Computed values

DFT (r2SCAN) predicts that Au<sub>2</sub>In<sub>2</sub>Pd<sub>3</sub> (R-3m, rhombohedral) has a field gradient Vzz (In) of 12.7 ×10²¹ V/m², a field gradient's asymmetry (In) of 0.00, a quadrupole coupling size (In) of 238 MHz and a highest NQR line (In) of 39.6 MHz.

r²SCAN+rVV10 gives Er<sub>2</sub>LaNa<sub>3</sub>Te<sub>6</sub> (C2/m, monoclinic) an electrons per atom (filled shells, La 5d) of 1.9, an electrons per atom (filled shells, La 4f) of 0.2, a band centre from the valence band top (filled shells, La 4f) of -1.02 eV, an electrons per atom (filled shells, Er 5d) of 1.8, an electrons per atom (filled shells, Te 5s) of 1.7 and a band centre from the valence band top (filled shells, Te 5s) of -10.13 eV.

DFT (r2SCAN) gives Bi<sub>3</sub>FO<sub>4</sub> (R-3m, rhombohedral) a hole mass (in the ab plane) of 2.2 m_e and a hole mass (along c) of 3.4 m_e.

DFT (r2SCAN) gives Ag<sub>2</sub>Au<sub>9</sub>Ga (P4/mmm, tetragonal) a reflectance (450 nm) of 48 %, a reflectance (550 nm) of 63 %, a reflectance (633 nm) of 83 % and a reflectance (650 nm) of 84 %.